| crystal | symmetry | system | method | remark | electron band mass [mₑ] | experimental value |
|---|---|---|---|---|---|---|
| monoclinic Hf<sub>3</sub>SnO<sub>8</sub> | P2/m, #10 | at 3 GPa | PBEsol | - | 0.60 | - |
| monoclinic LuScTa<sub>2</sub>O<sub>8</sub> | Cm, #8 | -3% uniaxial strain along [100], other dimensions held | PBE | - | 0.95 | - |
| monoclinic SnSi<sub>5</sub>C<sub>6</sub> | Cm, #8 | -1% biaxial strain in the (001) plane | GFN1-xTB (tight binding) | doubtful | 0.42 | - |
| cubic sodium thioantimonate | I-43m, #217 | - | AM05 | doubtful | 0.79 | - |
| Mo4SSe7 | Pm | +2.4% uniaxial strain along [100] | GFN1-xTB (tight binding) | doubtful: it relaxed to a cell whose proportions differ from the given one's by over 8% | 0.98 | - |
| cubic BaTiO3 | Pm-3m | - | PBEsol | - | 0.56 | BaTiO3 (P4mm): electron mass = 6.5 m_e |
| trigonal GaAlN<sub>2</sub> | P3m1, #156 | +1% biaxial strain in the (0001) plane | PBEsol | - | 0.23 | - |
| rhombohedral GaScO<sub>3</sub> | R32, #155 | - | RPBE | - | 0.48 | - |
| Zn8Se7Te | R3m | +1.5% uniaxial strain along [0001], other dimensions held | PBEsol | doubtful: the gap is so narrow that the bands may be inverted | 0.08 | - |
| monoclinic Al<sub>3</sub>Nb<sub>3</sub>N<sub>8</sub> | Pm, #6 | - | PBEsol | - | 1.06 | - |
| triclinic SnGeS<sub>3</sub>Se | P1, #1 | +3% biaxial strain in the (001) plane | r²SCAN | - | 0.41 | - |
| orthorhombic osmium sesquisilicide | Pbcn, #60 | +3% biaxial strain in the (001) plane, other dimensions held | PBEsol | - | 0.77 | - |
| tetragonal Zn<sub>2</sub>SSe | P-4m2, #115 | +1.5% biaxial strain in the (110) plane | PBE | - | 0.12 | - |
| orthorhombic Mg<sub>7</sub>PbSe<sub>6</sub>Te<sub>2</sub> | Amm2, #38 | - | PBE+D3(BJ)+U | - | 0.57 | - |
| trigonal LaScSe<sub>3</sub> | P3m1, #156 | - | PBE | - | 1.69 | - |
| Al5GaN6 | P4/mmm | on the lattice of Al5InN6 | BLYP | - | 0.50 | - |
| tetragonal diindium pentatelluride | I4/m, #87 | - | AM05 | - | 0.29 | - |
| hexagonal InGaS<sub>2</sub> | P6<sub>3</sub>mc, #186 | - | PBE+D3(BJ) | - | 0.16 | - |
| In2GaAlN4 | P3m1 | +1.6% biaxial strain in the (0001) plane | PBEsol | - | 0.09 | - |
| orthorhombic GeSiO<sub>4</sub> | C222<sub>1</sub>, #20 | on the lattice of SnSiO4 | r²SCAN | - | 0.53 | - |
| rhombohedral Ga<sub>5</sub>P<sub>3</sub>As<sub>2</sub> | R3m, #160 | - | PBE | - | 0.06 | - |
| InPS4 | I-4 | at 4 GPa | PBE | - | 0.35 | - |
| theta-alumina | - | -2% biaxial strain in the (001) plane | revPBE+D3(BJ) | - | 0.40 | - |
| orthorhombic Pb<sub>3</sub>TiZr<sub>2</sub>O<sub>9</sub> | Cmmm, #65 | at 3 GPa | PBEsol | - | 0.56 | - |
| LiHNb2O6 | R3 | at 1.5 GPa | TPSS | doubtful: the k-points may have missed a band edge, or a crossing of bands | 1.71 | - |
| orthorhombic potassium aurate | Cmcm, #63 | +2% uniaxial strain along [001], other dimensions held | PBE | doubtful: the k-points may have missed a band edge, or a crossing of bands | 1.19 | - |
| tetragonal Hf<sub>2</sub>ZrTiS<sub>8</sub> | I-4, #82 | - | r²SCAN | doubtful | 3.29 | - |
| CaCN2 | R-3m | +4.5% shear strain between [0001] and [1-100] | PW91 | - | 0.62 | - |
| defect chalcopyrite mercury indium selenide | - | -0.75% biaxial strain in the (001) plane | PBE | - | 0.09 | - |
| CdSnO3 | C2/m | -2.4% uniaxial strain along [010] | r²SCAN | - | 0.22 | - |
| rhombohedral ScInBi<sub>2</sub>O<sub>6</sub> | R3, #146 | +2.25% shear strain between [0001] and [11-20] | PBE | doubtful | 0.80 | - |
| monoclinic HgZnS<sub>2</sub> | Cm, #8 | -3% uniaxial strain along [010] | r²SCAN | - | 0.11 | - |